Simulation summary

With r2SCAN with HSE06 band edges, we obtain for As incorporated on the O sublattice in baddeleyite-type hafnia (on the 4e site with 3 Hf + 1 O neighbours at a mean 2.19 Å) (remark: a charge may not be stable; a further charge may be stable; this method missed its lab check) a lowest stable charge state of -3 e. With ωB97M(2) with measured sublimation enthalpies, we obtain for the reaction NiCp(NO)(g) + 5 O2(g) → Ni(s) + 5 CO2(g) + 3/2 H2(g) + 1/2 N2(g) + H2O(g) (remark: the same calculation in ωB97M-V missed its lab check) an enthalpy of reaction at 298 K of -23.59 eV. With r2SCAN ΔSCF, we obtain for an O atom (neighbours In at 2.07 Å (which has 5 O), In at 2.14 Å (4 O), In at 2.20 Å (6 O); 2.36 Å from the defect) at an O vacancy (charge +2; the missing O was bonded to 4 In; nearest metals In at 2.2 Å, In at 2.5 Å, In at 2.5 Å, In at 2.6 Å and In at 3.1 Å) in non-crystalline In–Ga–Zn oxide with [In]:[Ga]:[Zn] = 4:1:1 (remark: not checked against measurements; a learned potential made the glass; without the cell's charged background, about 0.2 eV higher per unit of positive charge) an O 1s core-level binding energy shift relative to the O average in the defect-free film of 0.50 eV. With DFT (PBEsol), we obtain for Ta transport along the coincidence interface of Rh(111) with SiO2(0001) (α-quartz, O-terminated) (matched at 13:4 surface cells, rotated by 13.9°, SiO2 strained by -1.5% and -1.5%) (remark: the same calculation in r2SCAN missed its lab check; an idealized interface; metastable, as the host can rebuild around the defect) a migration energy of the Ta interstitial or interstitialcy along [-101] of 1.90 eV and a migration energy of the Ta interstitial or interstitialcy along [1-21] of 1.90 eV. Calculations on Rh interstitial in a-GeSe2 (charge 0, mean over cells' lowest sites) with r2SCAN+rVV10 on r2SCAN geometries (remark: not checked against measurements; a learned potential made the glass; the guest binds to a flaw of the glass in some cells; an electronic state is unsure) yield a solution energy referenced to bulk Rh of -0.73 eV and an E_sol (ref. free Rh atom) of -6.52 eV. With DFT (r2SCAN), we obtain for Pd incorporated on the Al sublattice in CuAu-ordered GaAlAs2 [P-4m2] (an ordered alloy) (remark: this charge state isn't settled) a shortest Pd–As separation, defect charge -1 of 2.45 Å and a Δr(Pd) from the lattice site, q = -1 of 0.12 Å. With DFT (r2SCAN), we obtain for a Ga atom (neighbours O at 1.86, 1.90 and 1.91 Å; H at 1.54 Å; nearest metal Zn at 3.09 Å; 1.54 Å from the defect) at interstitial H (charge -1; as H on metal; nearest metals Ga at 1.5 Å, Ga at 2.7 Å, Ga at 2.8 Å, Ga at 3.2 Å and Zn at 3.4 Å) in amorphous GaZnO_x (Ga/Zn = 5/1) (remark: not checked against measurements; a learned potential made the glass; usually not the lowest form at this charge; without the cell's charged background, about 0.2 eV higher per unit of positive charge; with the core hole its sign may differ) an initial-state Ga 1s core-level shift (CLS) from the mean Ga binding energy in the defect-free film of 0.22 eV and an initial-state Ga 1s core-level shift (CLS) from the same atom's binding energy in the pristine structure of -0.04 eV. Calculations on aqueous-phase silicon–nitrogen bond scission by H3PO4 with H3O⁺ participation in silicon oxynitride modeled as the Si(OSiH3)2(NH2)-NHSiH3 cluster (3 further explicit waters, etchant at 1 mol/L, its parts already together, associative path) with ωB97M-V/SMD//B3LYP-D4 (remark: this method missed its lab check) yield a Gibbs free energy of the product complex relative to the separated reactants at 25 °C of -53.6 kJ/mol. With harmonic transition-state theory on r2SCAN+rVV10//rev-vdW-DF2, we obtain for bond scission in cyclo[CH(SiH2)CHCHCHCH]* giving (Cp)* and SiH2* on the Si-terminated (210) facet of HfSi (cell edges b < c < a) (remark: the same calculation in rev-vdW-DF2 missed its lab check on barriers) a log10 of the forward rate constant in s⁻¹ at 200 °C of 9.5, a log10 of the forward rate constant in s⁻¹ at 300 °C of 10.3, a log10 of the forward rate constant in s⁻¹ at 400 °C of 10.9 and a log10 of the reverse rate coefficient in s⁻¹ per surface site at 300 °C, for unit coverages of the reacting species of 3.5. With ωB97X-D3(BJ), we obtain for the gas-phase reaction Al(CH3O)(CH3)2 + CH3OH → Al(CH3O)2(CH3) + CH4 a bond length r(Al–C) (reactant 1, reacting bond) of 1.95 Å, a MBO of the reacting Al–C bond in reactant 1 of 1.07, a Hirshfeld atomic charge on aluminum in reactant 1 of 0.62 e, a reacting H-O bond distance in reactant 2 of 0.96 Å and a Mayer bond order of the reacting H-O bond in the second reactant of 0.98. With G0W0@ωB97X-D3(BJ)//ωB97X-D3(BJ), we obtain for gaseous RhCp(CO)(NCMe) (name: (acetonitrile)(carbonyl)(cyclopentadienyl)rhodium) (remark: not checked against measurements) an IE of occupied level 13, numbered from the top with degenerate levels merged of 16.5 eV, an IE of occupied level 14, numbered from the top with degenerate levels merged of 17.2 eV, an IE of occupied level 15, numbered from the top with degenerate levels merged of 17.6 eV, an IE of occupied level 16, numbered from the top with degenerate levels merged of 17.6 eV, an IE of occupied level 17, numbered from the top with degenerate levels merged of 17.8 eV and an IE of occupied level 18, numbered from the top with degenerate levels merged of 22.1 eV. With LAK on r2SCAN geometries, we obtain for an O atom (neighbours Zn at 1.97 Å (which has 4 O), In at 2.11 Å (5 O), In at 2.18 Å (6 O), In at 2.61 Å (4 O); 2.88 Å from the defect) at an O vacancy with one H 2.0 Å away (charge -1; as H on metal; the missing O was bonded to 1 In and 3 Zn; the metals nearest to the vacant site are In at 1.6 Å, Zn at 1.9 Å, Zn at 2.1 Å, Zn at 2.6 Å and Zn at 3.3 Å) in amorphous InZnO_x (In/Zn = 1/1) (remark: such values missed their lab check; a learned potential made the glass; it may ionize in a larger cell; metals trap two of the electrons, and in HSE06 such forms are almost never as stable as charge +1) a NQCC C_Q for ¹⁷O of -2.11 MHz and an EFG tensor asymmetry of 0.87. Calculations on gaseous CuEt (name: ethylcopper) with binary-encounter-Bethe (BEB) theory on G0W0 levels//ωB97X-D3(BJ) (remark: not checked against measurements) yield a total cross section for ionization by electron impact at 10 eV of 0.248 Å², a total cross section for ionization by electron impact at 12 eV of 0.774 Å², a total cross section for ionization by electron impact at 15 eV of 1.94 Å², a total cross section for ionization by electron impact at 20 eV of 4.07 Å², a total cross section for ionization by electron impact at 30 eV of 7.10 Å² and a total cross section for ionization by electron impact at 50 eV of 9.70 Å². With DD-RSH-CAM, we obtain for Si incorporated on the O sublattice in rhombohedral perovskite LAO (remark: not converged with the cell's size; r2SCAN misplaces the host's 4f levels; the host's gap may be too wide) a (2-/0) thermodynamic transition level above the valence band edge of 4.89 eV and a (2-/0) thermodynamic transition level below the conduction band edge of 1.53 eV. Calculations on Sn replacing Co at the coincident-site interface formed by Si-terminated CoSi2(111) and β-Si3N4(0001) (one solute atom per 0.49 nm², matched at 4:1 surface cells, rotated by 0°, Si3N4 strained by -1.2% and -1.2%) with DFT (r2SCAN) (remark: not checked against measurements; an idealized interface, with no sites tried inside the Si3N4; depends on the coverage, as the cell is narrow) yield an energy of the solute at its most stable segregation site minus that on a substitutional site in bulk CoSi2 of -1.61 eV. Calculations on the gas-phase ligand exchange Ti(N(CH3)2)2Cl2 + BH3 → TiH(N(CH3)2)2Cl + BH2Cl with collision-limit rate theory on PBE0-D3(BJ)//ωB97X-D3(BJ) (remark: not checked against measurements; no saddle was found, and the real rate may be far lower) yield a log10 of an upper limit on the rate constant (cm³ molecule⁻¹ s⁻¹) at 100 °C in the high-pressure limit of -21.5, a log10 of an upper limit on the rate constant (cm³ molecule⁻¹ s⁻¹) at 200 °C in the high-pressure limit of -18.7, a log10 of an upper limit on the rate constant (cm³ molecule⁻¹ s⁻¹) at 300 °C in the high-pressure limit of -16.8 and a log10 of an upper limit on the rate constant (cm³ molecule⁻¹ s⁻¹) at 400 °C in the high-pressure limit of -15.5.